Simulation summary

According to r2SCAN meta-GGA, the neutral v_O defect in ordered Sr0.25Ca0.75HfO3 [Pm, monoclinic] has a change in net magnetic moment per vacancy of 0.00 Bohr magnetons.
At the r2SCAN meta-GGA level, a neutral O vacancy in MgSc4Al6O16 [P2/c] shows a change in net magnetic moment per vacancy of 0.00 Bohr magnetons.
According to r2SCAN meta-GGA, a neutral N vacancy in Hf4ZrN5 [I4/m] has a change in net magnetic moment per vacancy of 0.00 Bohr magnetons.
According to r²SCAN+U, the neutral v_Ni defect in low-temperature tetragonal (LTT) Nd2NiO4 (remark: 4f moments left out) has a change in net magnetic moment per vacancy of 0.00 Bohr magnetons.
At the r2SCAN meta-GGA level, the neutral v_Cd defect in Cd2P5 [F-43m, cubic] shows a change in net magnetic moment per vacancy of 0.00 Bohr magnetons.
At the r2SCAN meta-GGA level, a neutral O vacancy in alpha-quartz-type GaAsO4 [P3121] shows a change in net magnetic moment per vacancy of 0.00 Bohr magnetons.
At the r2SCAN meta-GGA level, the neutral v_Se defect in PdThSe2 [P21/c, monoclinic] shows a change in net magnetic moment per vacancy of 0.00 Bohr magnetons.
At the r2SCAN meta-GGA level, the neutral v_Pt defect in Pt5In3 [Cmmm, orthorhombic] shows a change in net magnetic moment per vacancy of 0.00 Bohr magnetons.
At the r2SCAN meta-GGA level, the neutral v_O defect in La7Sc8ThO24 [Pm, monoclinic] shows a change in net magnetic moment per vacancy of 0.72 Bohr magnetons.
At the r²SCAN+U level, the neutral v_O defect in Ni(HCO2)2·2H2O [P21/c, monoclinic] shows a change in net magnetic moment per vacancy of 0.00 Bohr magnetons.
According to r2SCAN meta-GGA, the neutral v_N defect in Hf4TaN5 [I4/mmm, tetragonal] has a change in net magnetic moment per vacancy of 0.00 Bohr magnetons.
At the r²SCAN+rVV10 level, the neutral v_Se defect in Ca3Al2As2Se2 [R-3m, rhombohedral] shows a change in net magnetic moment per vacancy of 0.00 Bohr magnetons.
According to r2SCAN meta-GGA, the neutral v_Zr defect in Zr15Co13Bi15 [Imm2, orthorhombic] has a change in net magnetic moment per vacancy of 0.00 Bohr magnetons.
At the r²SCAN+rVV10 level, a neutral Te vacancy in KBa4GaAs2Te3 [P21/c] shows a change in net magnetic moment per vacancy of 0.07 Bohr magnetons.
At the r2SCAN meta-GGA level, a neutral Nd vacancy in SrNd3Os4Si12 [Imm2] (remark: 4f moments left out) shows a change in net magnetic moment per vacancy of 0.00 Bohr magnetons.
At the r²SCAN+rVV10 level, the neutral v_In defect in ordered Hg0.5Cd0.5In2Se4 [F-43m, cubic] shows a change in net magnetic moment per vacancy of 1 Bohr magnetons.